Calculated properties

rev-vdW-DF2 on r2SCAN+rVV10 geometries gives one H2 molecule in densified amorphous SiO2 (at one cell's bottleneck, in a ring of 6 Si and 6 O atoms, centred 1.85 Å from the nearest atom of the undisturbed glass, closest contact H to O 2.06 Å) (remark: not checked against measurements; the glass is a bond-switching model) a permeation energy barrier ΔE_perm (top of the easiest pathway through the glass, with the free gas as zero) of 1.13 eV and a bottleneck energy of the easiest diffusion path through the glass, relative to the most stable site of 1.14 eV.

r2SCAN on r2SCAN+rVV10 geometries gives one Ne atom in Si46N32C26H28 model of a-SiCN:H at 21 at% H (remark: not checked against measurements; the glass is a bond-switching model; in some cells the top is approximate, as no saddle converged) an activation energy for permeation, from the gas phase to the top of the easiest path through the glass (median of 5 cells) of 1.09 eV.

r2SCAN on r2SCAN+rVV10 geometries gives one Ar atom in Si36N22C28H54 model of a-SiCN:H at 39 at% H (in the limiting constriction of one cell, whose centre lies 1.81 Å from the nearest atom of the undistorted network, shortest contact 2.62 Å for Ar···H) (remark: not checked against measurements; the glass is a bond-switching model) a permeation energy barrier ΔE_perm (top of the easiest pathway through the glass, with the free gas as zero) of 0.40 eV and a bottleneck energy of the easiest diffusion path through the glass, relative to the most stable site of 0.46 eV.

r2SCAN on r2SCAN+rVV10 geometries gives one HCl molecule in borophosphosilicate glass with three B and two P to 14 Si (modelled as Si28B6P4O75) (at one cell's bottleneck, in a ring of 5 Si, 1 B, 1 P and 7 O atoms, centred 2.22 Å from the nearest atom of the undisturbed glass, closest contact H to O 2.19 Å) (remark: not checked against measurements; the glass is a bond-switching model; for the intact gas, which may also react with the glass) a permeation energy barrier ΔE_perm (top of the easiest pathway through the glass, with the free gas as zero) of 1.23 eV and a bottleneck energy of the easiest diffusion path through the glass, relative to the most stable site of 1.53 eV.

PBE0-D3(BJ) on r2SCAN+rVV10 geometries gives one N2 molecule in Si32C16O48H32 model of organosilicate glass (SiCOH) in which one bridge in four is CH2 (at the diffusion bottleneck of one supercell, ring containing 9 Si, 3 C and 6 O, centred 0.67 Å from the nearest atom of the undistorted network, closest approach N···H 2.25 Å) (remark: not checked against measurements; the glass is a bond-switching model) a permeation energy barrier ΔE_perm (top of the easiest pathway through the glass, with the free gas as zero) of 1.13 eV and a bottleneck energy of the easiest diffusion path through the glass, relative to the most stable site of 1.41 eV.

r2SCAN on r2SCAN+rVV10 geometries predicts that one Ne atom in hydrogenated a-C containing 36 atom % H (C96H54 supercell) (in the limiting constriction of one cell, whose centre lies 1.65 Å from the nearest atom of the undistorted network, shortest contact 1.85 Å for Ne···H) (remark: not checked against measurements; the glass is a bond-switching model) has a permeation energy barrier ΔE_perm (top of the easiest pathway through the glass, with the free gas as zero) of 0.90 eV and a bottleneck energy of the easiest diffusion path through the glass, relative to the most stable site of 0.93 eV.

r2SCAN+rVV10 gives one HCl molecule in organosilicate glass (SiCOH) with CH3/Si = 1/3 (Si30C10O55H30 model) (closest guest–host pair H···O at 1.76 Å, in one cell's bottleneck, bounded by a ring of 13 Si plus 13 O and centred 1.07 Å from the nearest atom of the glass without the guest) (remark: not checked against measurements; the glass is a bond-switching model; one of the path's saddles is unconfirmed, so the barrier may be too low; the top is approximate, as no saddle converged) a permeation energy barrier ΔE_perm (top of the easiest pathway through the glass, with the free gas as zero) of 0.25 eV, a bottleneck energy of the easiest diffusion path through the glass, relative to the most stable site of 0.69 eV and a zero-point energy correction to the permeation barrier of 0.06 eV.

r2SCAN on r2SCAN+rVV10 geometries gives one NH3 molecule in amorphous phosphosilicate with a 1:8 phosphorus-to-silicon atom ratio (represented by Si32P4O74) (closest guest–host pair H···O at 1.95 Å, in one cell's bottleneck, bounded by a ring of 8 Si plus 8 O and centred 1.89 Å from the nearest atom of the glass without the guest) (remark: not checked against measurements; the glass is a bond-switching model; a lower path may be missing) a permeation energy barrier ΔE_perm (top of the easiest pathway through the glass, with the free gas as zero) of 0.78 eV and a bottleneck energy of the easiest diffusion path through the glass, relative to the most stable site of 1.29 eV.

r2SCAN+rVV10 predicts that one CH4 molecule in porous organosilicate glass (SiCOH) with a CH3:Si ratio of 2:3 (Si27C18O45H54 model) (one amorphous cell, at the diffusion path's bottleneck, nearest atom 2.79 Å from its center in the gas-free matrix, minimum penetrant–matrix distance H–H 2.40 Å) (remark: not checked against measurements; the glass is a bond-switching model; what the saddle joins is unconfirmed; one of the path's saddles is unconfirmed, so the barrier may be too low; a lower path may be missing; the top is approximate, as no saddle converged) has a permeation energy barrier ΔE_perm (top of the easiest pathway through the glass, with the free gas as zero) of -0.15 eV, a bottleneck energy of the easiest diffusion path through the glass, relative to the most stable site of 0.11 eV and a zero-point energy correction to the permeation barrier of 0.05 eV.

PBE0-D3(BJ) on r2SCAN+rVV10 geometries gives one Cl2 molecule in amorphous SiOC (9 at.% C, no H, modeled as Si42C10O64) (at one supercell's bottleneck, ringed by 10 Si, 1 C and 9 O atoms and centred 2.39 Å from the nearest atom of the empty host, with a closest Cl–O contact of 2.62 Å) (remark: not checked against measurements; the glass is a bond-switching model; for the intact gas, which may also react with the glass) a permeation energy barrier ΔE_perm (top of the easiest pathway through the glass, with the free gas as zero) of 0.88 eV and a bottleneck energy of the easiest diffusion path through the glass, relative to the most stable site of 1.52 eV.

rev-vdW-DF2 on r2SCAN+rVV10 geometries gives one H2O molecule in amorphous HfAl2O5 (at one cell's bottleneck, centred 1.72 Å from the nearest atom of the undisturbed glass, closest contact H to O 1.45 Å) (remark: not checked against measurements; a learned potential made the glass; bonds of the glass change; for the intact gas, which may also react with the glass; the gas reacts beyond the saddle) a permeation energy barrier ΔE_perm (top of the easiest pathway through the glass, with the free gas as zero) of 2.17 eV and a bottleneck energy of the easiest diffusion path through the glass, relative to the most stable site of 3.10 eV.

r2SCAN on r2SCAN+rVV10 geometries predicts that one Ar atom in SiBCN glass (H atomic fraction 8%, model stoichiometry Si28B24N54C8H10) (bottleneck in one cell, ring of 4 Si + 4 B + 2 C + 6 N, center 1.71 Å from the closest atom of the pristine glass, closest contact d(Ar–H) = 2.22 Å) (remark: not checked against measurements; the glass is a bond-switching model) has a permeation energy barrier ΔE_perm (top of the easiest pathway through the glass, with the free gas as zero) of 1.67 eV and a bottleneck energy of the easiest diffusion path through the glass, relative to the most stable site of 1.75 eV.

r2SCAN on r2SCAN+rVV10 geometries predicts that one N2 molecule in hydrogenated amorphous silicon, with 10% H (modelled as H12Si108) (at one cell's bottleneck, in a ring of 16 Si atoms, centred 1.34 Å from the nearest atom of the undisturbed glass, closest contact N to H 2.07 Å) (remark: not checked against measurements; a learned potential made the glass; for the intact gas, which may also react with the glass) has a permeation energy barrier ΔE_perm (top of the easiest pathway through the glass, with the free gas as zero) of 2.00 eV and a bottleneck energy of the easiest diffusion path through the glass, relative to the most stable site of 1.58 eV.

rev-vdW-DF2 on r2SCAN+rVV10 geometries predicts that one Kr atom in amorphous Si2N2O (at one cell's bottleneck, in a ring of 6 Si, 5 N and 1 O atoms, centred 1.81 Å from the nearest atom of the undisturbed glass, closest contact Kr to N 2.46 Å) (remark: not checked against measurements; a learned potential made the glass) has a permeation energy barrier ΔE_perm (top of the easiest pathway through the glass, with the free gas as zero) of 5.74 eV and a bottleneck energy of the easiest diffusion path through the glass, relative to the most stable site of 4.20 eV.

r2SCAN+rVV10 predicts that one NH3 molecule in amorphous Si4O5N2 (at one cell's bottleneck, in a ring of 7 Si, 2 N and 5 O atoms, centred 1.79 Å from the nearest atom of the undisturbed glass, closest contact N to Si 1.80 Å) (remark: not checked against measurements; a learned potential made the glass; bonds of the glass change) has a permeation energy barrier ΔE_perm (top of the easiest pathway through the glass, with the free gas as zero) of 1.00 eV, a bottleneck energy of the easiest diffusion path through the glass, relative to the most stable site of 2.09 eV and a zero-point energy correction to the permeation barrier of 0.20 eV.

rev-vdW-DF2 on r2SCAN+rVV10 geometries gives one HF molecule in amorphous SiC:H dielectric whose H atomic fraction is 42% (represented by Si40C44H60) (remark: not checked against measurements; the glass is a bond-switching model) an activation energy for permeation, from the gas phase to the top of the easiest path through the glass (median of 5 cells) of 0.80 eV and a median migration energy E_m of 5 model cells (deepest site to the peak of the lowest-barrier path across the glass) of 1.14 eV.